According to PBEsol, ordered GaP0.5Sb0.5 (No. 156) has a mean density of states in a window of roughly ±0.2 eV centred on E_F of 0.054 states/eV per atom.
According to PBEsol, YSb (P63/mmc) (remark: doubtful) has a mean density of states in a window of roughly ±0.2 eV centred on E_F of 0.288 states/eV per atom and an average electron speed at the Fermi level of 4.682 10⁵ m/s.
At the PBEsol+SOC level, TiMoSi2C4 (No. 156) (at a pressure of 4 GPa) shows a mean density of states in a window of roughly ±0.2 eV centred on E_F of 0.270 states/eV per atom.
At the r2SCAN+SOC level, InTiAl2Sb4 (No. 82) (remark: doubtful) shows a mean density of states in a window of roughly ±0.2 eV centred on E_F of 0.228 states/eV per atom.